Simulation summary

[PW6B95-D3(BJ)//ωB97X-D3(BJ)] gaseous RhCp (remark: the singlet is spin-contaminated, so the true gap may be twice this): energy of the singlet relative to the triplet = 25.3 kJ/mol
[harmonic transition-state theory on r²SCAN+rVV10//rev-vdW-DF2] the reaction Ru(PhEt)(chd)* → Ru(cyclo[C(CHCH3)CHCHCHCHCH])(chd)* + H* on Ru(0001) precovered with 1.3 PhEt per nm², 1.59 nm² cell, PhEt: ethylbenzene, chd: 1,3-cyclohexadiene (remark: the same calculation in rev-vdW-DF2 missed its lab check on clean surfaces' barriers; any barrier to entering the layer is left out; may be too fast, as any rise to the separated fragments isn't counted): log10 of the reaction probability per collision from the gas (300 °C, if the layer doesn't block it) = 0.0
[transition-state theory on optB88-vdW//r²SCAN+rVV10 (no better than guessing on published processes)] clean TiN(100) versus NH2/NH-terminated amorphous Si3N4 (4.3 and 4.3 nm⁻², respectively), initial uptake of tricarbonyl(1,3-cyclohexadiene)ruthenium after the inhibitor butanal (100 Pa; a layer with a one-molecule gap in each cell wherever it stays), partial pressure of the precursor: 10 Pa (remark: r2SCAN+rVV10 missed its lab check on sticking probabilities; first steps on ideal surfaces, not a film's selectivity; one patch of a glass that a learned potential made; the limits are for a further step that takes 1 s or no time; the slab has a lower form; this approach missed its lab check on selectivity; uptake on TiN(100) is rough): lower limit of log10 of the uptake rate on TiN(100) over that on Si3N4 (150 °C) = -9.1, lower limit of log10 of the uptake rate on TiN(100) over that on Si3N4 (250 °C) = -7.6, upper limit of log10 of the uptake rate on TiN(100) over that on Si3N4 (150 °C) = -7.4, upper limit of log10 of the uptake rate on TiN(100) over that on Si3N4 (250 °C) = -6.4
[HSE06] rhombohedral perovskite lanthanum aluminium oxide, Mg atom occupying an Al lattice site, lowest formation energy configuration for each q (remark: rough, as the host's stress is far from linear; not checked against measurements): lowest principal value of the elastic dipole (positive if it expands the crystal) (charge -1, Fermi level at the valence band top) = 8.6 eV, middle principal value of the elastic dipole (positive if it expands the crystal) (charge -1, Fermi level at the valence band top) = 9.5 eV, highest principal value of the elastic dipole (positive if it expands the crystal) (charge -1, Fermi level at the valence band top) = 9.5 eV
[LAK on r²SCAN geometries] 3C-SiC (F-43m) with Bi on 0.926% of the C sites (4.5×10²⁰ cm⁻³), periodic array of neutral dopants, at the undoped r2SCAN lattice, no spin-orbit coupling (remark: not checked against measurements): theoretical band gap of the undoped host = 2.135 eV
[PBEsol] WSi2 [I4/mmm], C11b structure, under a constant hydrostatic pressure of 4 GPa, in tension along [100], other stresses relaxed, stress and strain counted from the hydrostatic state (remark: not checked against measurements; in r2SCAN an instability sets in before the peak): ideal tensile strength (first peak of the true stress) = 38.0 GPa, engineering tensile strain at the peak stress = 14.2 %
[r²SCAN+rVV10] methylated a-SiO2 (SiOCH model) with 2.8 Si-CH3 and 1.4 OH per nm², reaction O-[C3H9Si]* + AlCl3 → O-AlCl2* + [C3H9Si]Cl at a full inhibitor layer of (dimethylamino)trimethylsilane (bound by SiMe3(NMe2) + H* → SiC3H9* + C2H7N; 0.7 per nm²), lateral cell area: 1.45 nm² (remark: not checked against measurements; one patch of a glass that a learned potential made; the slab may have a lower form): transition-state energy (relative to the separated reactants) = 0.11 eV, activation barrier (from the adsorbed state) = 1.32 eV, reaction energy (from the separated reactants to the adsorbed products) = -1.05 eV, reaction energy (from the separated reactants to the separated products) = 0.03 eV
[ωB97M-V/SMD//B3LYP-D4 with 12 explicit outer waters] ligand substitution [Hg(NH3)(H2O)5]²⁺ + NH3 ⇄ [Hg(NH3)2(H2O)2]²⁺ + 3 H2O in aqueous medium (remark: this method missed its lab check; the method's mean absolute error on like measurements is 1.8 log units): log10 of the binding constant at 25 °C = 8.6, standard Gibbs energy of reaction at 25 °C = -49.3 kJ/mol
[LC-ωPBE-D3(BJ)/SMD//B3LYP-D4] aqueous Ge–Ge hydrolysis of the germanium model cluster Ge(GeH3)2F–GeH3, direct reaction in pure water with 3 more waters included explicitly, no intermediate adduct (remark: this method missed its lab check; a lower path may exist; ωB97M-V's barriers for Ge and SiGe are far above those from measured etch rates): Gibbs energy barrier at 25 °C (largest rise from the reactants or any minimum reached first) = 165.3 kJ/mol, log10 of the Eyring rate per bond in s⁻¹ (25 °C, in pure water) = -16.2
[PBE0-D3(BJ)//ωB97X-D3(BJ)] ionizing collision of an electron with a free Ti(GeH3)Cl3 molecule producing Ti(GeH3)Cl2 + Cl⁺ + 2e (remark: not checked against measurements): thermochemical threshold energy at 0 K = 17.15 eV
[r²SCAN+rVV10] wurtzite AlN with C and O substituting for 2.08% and 2.08% of the anions, respectively, Al48CN46O cell at its equilibrium lattice parameters: volume per cation site = 20.83 Å³, c/a ratio = 1.600, mean internal parameter u = 0.3859
[rev-vdW-DF2//r²SCAN+rVV10] bare TiN(100), reaction [C2H3O2]* + Ru(dmbd)(CO)3 → [C2H3O2]Ru(dmbd)(CO)2* + CO (Ru(dmbd)(CO)3 = tricarbonyl(2,3-dimethylbutadiene)ruthenium) at a full inhibitor layer of acetic acid (bound by AcOH → C2H3O2* + ½ H2; 5.6 per nm²), 1.78 nm² cell (remark: not checked against measurements; from a constrained structure, not a true saddle; its electronic state is in doubt): activation barrier (from the adsorbed state) = 4.42 eV